{"formula": "C4H10N2O4", "sg": "P212121", "case": "at 2 GPa", "xc": "HSE06+D3(BJ)", "minimum optical phonon frequency ω_min at the Γ point (imaginary modes negative) [1/cm]": 54.34}
{"formula": "Zr2Hf2Ge3", "sg": "C2/m", "xc": "PET-OMAD-S (machine-learned potential)", "minimum optical phonon frequency ω_min at the Γ point (imaginary modes negative) [1/cm]": 81.36}